DFT results

LiAgSnBr4 (Imma) by r2SCAN+rVV10 -> silver 4d occupation number per atom 9.9, band center ε_4d − E_VBM of occupied Ag states -2.12 eV, tin 5s occupation number per atom 2.0, band center ε_5s − E_VBM of occupied Sn states -4.96 eV, tin 5p occupation number per atom 1.4, bromine 4p occupation number per atom 5.5
ScNi2B2 (I4/mmm) by r²SCAN -> scandium 3d occupation number per atom 1.9, occupied Sc 3d band center relative to the Fermi level -2.96 eV, nickel 3d occupation number per atom 8.7, occupied Ni 3d band center relative to the Fermi level -2.80 eV, boron 2p occupation number per atom 2.8, occupied B 2p band center relative to the Fermi level -3.87 eV
Bi2SbTe3 (P-3m1, no. 164) by r2SCAN+rVV10 -> antimony 5p occupation number per atom 2.7, tellurium 5s occupation number per atom 1.9, occupied Te 5s band center relative to the Fermi level -11.57 eV, tellurium 5p occupation number per atom 4.3, occupied Te 5p band center relative to the Fermi level -3.09 eV
Rb3(B12H12)Cl (R-3m) by r²SCAN -> rubidium 4p occupation number per atom 6.0, band center ε_4p − E_VBM of occupied Rb states -8.92 eV, boron 2p occupation number per atom 2.5, hydrogen 1s occupation number per atom 1.0, band center ε_1s − E_VBM of occupied H states -2.87 eV, chlorine 3p occupation number per atom 5.8
Br4Cl2ThTl2 (C2/m, no. 12) by r2SCAN+rVV10 -> bromine 4p occupation number per atom 5.3, band center ε_4p − E_VBM of occupied Br states -1.10 eV, chlorine 3p occupation number per atom 5.4, band center ε_3p − E_VBM of occupied Cl states -1.58 eV
GePr2Rh3 (R-3m, no. 166) by r²SCAN -> germanium 4p occupation number per atom 2.8, occupied Ge 4p band center relative to the Fermi level -3.55 eV
Ag4TeS4 (I4/m) by r²SCAN -> silver 4d occupation number per atom 9.7, occupied Ag 4d band center relative to the Fermi level -3.57 eV, tellurium 5s occupation number per atom 1.9, occupied Te 5s band center relative to the Fermi level -10.99 eV, tellurium 5p occupation number per atom 3.4, sulfur 3p occupation number per atom 4.8
CrGa5Ru6 (Cmmm, no. 65) by r²SCAN -> chromium 3d occupation number per atom 4.8, occupied Cr 3d band center relative to the Fermi level -1.89 eV, ruthenium 4d occupation number per atom 7.4, occupied Ru 4d band center relative to the Fermi level -2.16 eV, gallium 4s occupation number per atom 1.0, occupied Ga 4s band center relative to the Fermi level -7.38 eV
Bi2O6Re (Aea2, no. 41) by r²SCAN -> oxygen 2p occupation number per atom 4.9, occupied O 2p band center relative to the Fermi level -4.70 eV
Ag2Ga7La3 (R-3m, no. 166) by r²SCAN -> lanthanum 5d occupation number per atom 2.3, occupied La 5d band center relative to the Fermi level -2.21 eV, lanthanum 4f occupation number per atom 0.2, occupied La 4f band center relative to the Fermi level -1.55 eV, silver 4d occupation number per atom 9.7, occupied Ag 4d band center relative to the Fermi level -5.48 eV
CaCuLaSeTe2 (Cmcm, no. 63) by r2SCAN+rVV10 -> lanthanum 5d occupation number per atom 2.0, lanthanum 4f occupation number per atom 0.2, band center ε_4f − E_VBM of occupied La states -1.45 eV, copper 3d occupation number per atom 9.8, band center ε_3d − E_VBM of occupied Cu states -2.06 eV, tellurium 5s occupation number per atom 1.8
Fe4Ni15Sb (P4/mmm, no. 123) by r²SCAN -> iron 3d occupation number per atom 6.6, occupied Fe 3d band center relative to the Fermi level -3.85 eV, nickel 3d occupation number per atom 8.8, occupied Ni 3d band center relative to the Fermi level -2.41 eV, antimony 5s occupation number per atom 1.6, occupied Sb 5s band center relative to the Fermi level -11.08 eV